Computed values

[r2SCAN with HSE06 band edges] CaAl4O7 in C2/c, La on Ca's site, in the growth that favours it most (remark: further charges may be stable): formation energy E_f of the defect with charge +1 for a Fermi level at the top of the valence band = -3.96 eV
[DFT (r2SCAN)] NbLa3O7(001) surface in #20, top layer O, then O and LaNb, from the bulk band edges: ionization potential (IP) = 6.0 eV
[DFT (r2SCAN)] GaY3S6(111) surface in #36, top layer GaS, then S, from the bulk band edges: conduction band minimum below the vacuum level = 3.5 eV
[r2SCAN with HSE06 band edges] rutile SnO2, K_Sn (remark: further charges may be stable): (2−/3−) defect level above the top of the valence band = 2.24 eV, (2−/3−) defect level below the bottom of the conduction band = 0.60 eV
[DFT (r2SCAN)] Sr3Al2N4 in Pnna, (001) surface, ending in 2 Sr over Sr, from the bulk band edges: ionization potential (IP) = 2.4 eV
[DFT (r2SCAN)] ZrHfO4 in #7, (Y_Zr–Y_Hf) defect complex, ordered alloy (remark: the host may rearrange around Y_Hf–Y_Zr(+1)): (1+/0) defect level above the top of the valence band = -0.01 eV
[DFT (r2SCAN)] CuDySi(0001) surface in #194, top layer Dy, then CuSi and, on the other side, top layer CuSi, then Dy: mean surface energy γ = 1.87 J/m2, average isotropic surface stress (positive = tensile) = 1.9 N/m
[r2SCAN+rVV10] BaGeS3 in P21/c, (10-1) surface, ending in BaS over S: Ba surface-atom displacement along the outward normal, referenced to the slab center = -0.47 Å, S surface-atom displacement along the outward normal, referenced to the slab center = -0.05 Å
[DFT (r2SCAN)] BeCd2O3(110) surface in #36, top layer O, then Cd and, on the other side, top layer CdBeO, then O: mean surface energy γ = 1.00 J/m2, average isotropic surface stress (positive = tensile) = 0.8 N/m
[hybrid DFT (HSE06)] hexagonal CdSe, As_Se: 300 K emission peak width (FWHM) for capture of a CBM electron by the 0 charge state = 0.32 eV
[r2SCAN+rVV10 with HSE06 band edges] Cd2SeS in #156, V_Cd, 1b site at fractional coordinates 1/3, 2/3, 0.48, optimal growth conditions for forming this defect (remark: further charges may be stable): formation energy E_f of the defect with charge +4 for a Fermi level at the top of the valence band = 2.35 eV, formation energy E_f of the defect with charge +3 for a Fermi level at the top of the valence band = 1.75 eV, formation energy E_f of the defect with charge +2 for a Fermi level at the top of the valence band = 1.54 eV, formation energy E_f of the defect with charge 0 for a Fermi level at the top of the valence band = 2.27 eV, formation energy E_f of the defect with charge -1 for a Fermi level at the top of the valence band = 2.61 eV, formation energy E_f of the defect with charge -2 for a Fermi level at the top of the valence band = 3.64 eV
[DFT (r2SCAN)] Rh3TmC in #221, neutral V_C, C-rich conditions: E_f = -1.1 eV
[hybrid DFT (HSE06)] alpha-GaN, (F_i–Ca_Ga) defect complex (remark: Ca_Ga–F_i(+1) can rearrange into a lower defect; Ca_Ga–F_i can rearrange into a lower defect; F_i can rearrange into a lower defect): complex binding energy (positive = bound) for p-type limit, E_F = E_v = 0.78 eV
[r2SCAN+rVV10] C20H24N2O14Rb2(1-11) surface in #2, top layer H (out of HO2), then O (out of HO), a half layer of H, HO, H (out of HO), 2 O (out of HO2) and H, from the bulk band edges: conduction band minimum below the vacuum level = 4.2 eV
[DFT (r2SCAN)] YBO3 in Cmcm, neutral O vacancy, site 4c at 0 0.88 0.25, O-rich: defect formation energy without geometry optimisation = 6.60 eV, variation of the total magnetic moment = 0.0 Bohr magnetons
[DFT (r2SCAN)] AlInMgF6(11-20) surface in #149, top layer F, then F and F: specific surface energy = 0.5 J/m2
[DFT (r2SCAN)] C in Fd-3m, Br migration by the interstitial mechanism, diamond-cubic, charge +1: migration barrier for 3D percolation = 5.90 eV
[r2SCAN+rVV10 with HSE06 band edges] Mg4TeSe2S in #115, Li_Mg, 2g site at (0, 0.5, 0.15) (remark: further charges may be stable): ZPL (e⁻ capture at q = 0) = 1.76 eV
[DFT (r2SCAN)] RhVAs(001) surface in #62, top layer V, then As, from the bulk band edges: conduction band minimum below the vacuum level = 4.0 eV
[r2SCAN+rVV10 with HSE06 band edges] bulk Janus 3R-MoSeS, H_i, growth conditions giving the lowest defect formation energy (remark: further charges may be stable): midgap formation energy = 1.87 eV
[r2SCAN+U] Mn2LiO4(110) surface in #12, top layer Mn, then Li, from the bulk band edges: conduction band minimum below the vacuum level = 1.9 eV
[r2SCAN+rVV10 with HSE06 band edges] Sr3Ba2As4 in #14, Sn_As, Wyckoff position 4e (0.0, 0.11, 0.61), at the chemical potential limit most favorable to the defect: formation energy E_f of the defect with charge -1 for a Fermi level at the top of the valence band = 1.01 eV
[hybrid DFT (HSE06)] C8H18Cu3N12O6S2 in P-1, (10-1) surface, ending in N over CuHO, from the bulk band edges: ionization potential (IP) = 6.9 eV
[DFT (r2SCAN)] Nb3B4 in #71, dilute O_B: enthalpy of dissolution per solute atom at saturation = 2.56 eV, solute misfit volume = 2.7 Å³ per solute atom